Simulation summary

Task: estimate the HSE06 on r2SCAN geometries result for a Zn atom (bonded to 4 O; 3.32 Å from the defect) at an O vacancy holding two H (charge +2; as one H on metal and a hydroxyl; the missing O was bonded to 2 In and 1 Zn; nearest metals In at 2.0 Å, In at 2.3 Å, Zn at 2.7 Å, Ga at 3.4 Å and Ga at 3.6 Å) in amorphous InGaZnO4 (remark: such values missed their lab check; a learned potential made the glass; the structure isn't a minimum in HSE06).
Answer: nuclear quadrupole coupling constant C_Q of ⁶⁷Zn -26.9 MHz

Q: What does r2SCAN with semicore states give for a Zn atom (bonded to 4 O at 1.90 to 2.07 Å) in amorphous 1:3:6 indium-gallium-zinc oxide (defect-free quenched configuration #3) (remark: such values missed their lab check; a learned potential made the glass)?
A: The nuclear quadrupole coupling constant C_Q of ⁶⁷Zn is 21.9 MHz.

Q: What does LAK on r2SCAN geometries give for a Zn atom (bonded to 5 O; 3.21 Å from the defect) at an O vacancy holding two H (charge 0; as two H on metals; the missing O was bonded to 1 In and 3 Zn; nearest metals Zn at 1.9 Å, Zn at 2.1 Å, Zn at 2.2 Å, In at 2.3 Å and Zn at 3.0 Å) in a-InZnO (In:Zn = 1:3) (remark: such values missed their lab check; a learned potential made the glass)?
A: The nuclear quadrupole coupling constant C_Q of ⁶⁷Zn is 21.7 MHz.

Q: What does HSE06 on r2SCAN geometries give for a Zn atom (neighbours O at 1.89, 1.95 and 2.01 Å; H at 1.64 Å; nearest metal Zn at 3.06 Å; 1.64 Å from the defect) at interstitial H (charge -1; as H on metal; nearest metals Zn at 1.6 Å, Zn at 1.8 Å, Zn at 1.9 Å, Zn at 3.3 Å and Zn at 3.4 Å) in a-GaZnO (Ga:Zn = 1:5) (remark: such values missed their lab check; a learned potential made the glass; usually not the lowest form at this charge)?
A: The nuclear quadrupole coupling constant C_Q of ⁶⁷Zn is 16.4 MHz and the ηQ is 0.82.

Task: estimate the LAK on r2SCAN geometries result for a Zn atom (bonded to 4 O at 1.91 to 2.10 Å) in amorphous In-Zn oxide (In:Zn = 1:1) (defect-free, quenched sample 2) (remark: such values missed their lab check; a learned potential made the glass).
Answer: nuclear quadrupole coupling constant C_Q of ⁶⁷Zn -21.8 MHz

Q: What does LAK on r2SCAN geometries give for a Zn atom (bonded to 5 O; 3.89 Å from the defect) at interstitial H (charge -1; as H on metal; nearest metals Zn at 1.6 Å, Zn at 1.8 Å, In at 2.9 Å, Zn at 3.0 Å and In at 3.3 Å) in amorphous 1:1:4 indium-gallium-zinc oxide (remark: such values missed their lab check; a learned potential made the glass; usually not the lowest form at this charge)?
A: The nuclear quadrupole coupling constant C_Q of ⁶⁷Zn is -17.7 MHz.

Q: What does HSE06 on r2SCAN geometries give for a Zn atom (bonded to 3 O; to 4 O without the defect; 3.45 Å from the defect) at an O vacancy holding one H (charge +1; as H on metal; the missing O was bonded to 1 In, 1 Ga and 2 Zn; nearest metals Zn at 1.9 Å, In at 2.0 Å, Ga at 2.9 Å, Zn at 3.5 Å and Zn at 3.6 Å) in amorphous In-Ga-Zn oxide (In:Ga:Zn = 5:1:6) (remark: such values missed their lab check; a learned potential made the glass; includes a lasting rearrangement of the glass)?
A: The nuclear quadrupole coupling constant C_Q of ⁶⁷Zn is 52.7 MHz.

Task: estimate the r2SCAN result for a Zn atom (bonded to 4 O; 2.41 Å from the defect) at an O vacancy (charge +2; the missing O was bonded to 1 In and 3 Zn; nearest metals In at 2.3 Å, Zn at 2.4 Å, Zn at 2.5 Å, Zn at 2.7 Å and Zn at 3.3 Å) in a-InZnO (In:Zn = 1:2) (remark: such values missed their lab check; a learned potential made the glass).
Answer: nuclear quadrupole coupling constant C_Q of ⁶⁷Zn 16.0 MHz and ηQ 0.34

Task: estimate the r2SCAN result for a Zn atom (bonded to 4 O; 3.88 Å from the defect) at an O vacancy (charge +2; the missing O was bonded to 1 In and 2 Ga; nearest metals In at 2.2 Å, Ga at 3.0 Å, Ga at 3.0 Å, Zn at 3.1 Å and Ga at 3.4 Å) in amorphous 1:1:2 indium-gallium-zinc oxide (remark: such values missed their lab check; a learned potential made the glass).
Answer: nuclear quadrupole coupling constant C_Q of ⁶⁷Zn -24.8 MHz and ηQ 0.83

Task: estimate the LAK on r2SCAN geometries result for a Zn atom (bonded to 4 O; 3.42 Å from the defect) at an O vacancy holding two H (charge +2; as one H on metal and a hydroxyl; the missing O was bonded to 2 Ga and 1 Zn; nearest metals Ga at 1.8 Å, Ga at 1.9 Å, Zn at 2.3 Å, Zn at 2.7 Å and Zn at 3.6 Å) in amorphous Ga-Zn oxide (Ga:Zn = 1:2) (remark: such values missed their lab check; a learned potential made the glass).
Answer: nuclear quadrupole coupling constant C_Q of ⁶⁷Zn -17.7 MHz

Task: estimate the r2SCAN result for a Zn atom (bonded to 4 O; 3.14 Å from the defect) at interstitial H (charge -1; as H on metal; nearest metals Zn at 1.6 Å, Zn at 1.7 Å, Zn at 2.4 Å, Zn at 2.6 Å and Zn at 3.1 Å) in amorphous In-Zn oxide (In:Zn = 1:5) (remark: such values missed their lab check; a learned potential made the glass; usually not the lowest form at this charge).
Answer: nuclear quadrupole coupling constant C_Q of ⁶⁷Zn 12.2 MHz and ηQ 0.33

Q: What does LAK on r2SCAN geometries give for a Zn atom (bonded to 4 O; to 3 O without the defect; 3.06 Å from the defect) at an O vacancy (charge 0; the missing O was bonded to 3 In and 1 Ga; nearest metals Ga at 1.7 Å, In at 2.2 Å, In at 2.5 Å, In at 2.6 Å and Zn at 3.1 Å) in amorphous 1:3:2 indium-gallium-zinc oxide (remark: such values missed their lab check; a learned potential made the glass)?
A: The nuclear quadrupole coupling constant C_Q of ⁶⁷Zn is 21.3 MHz.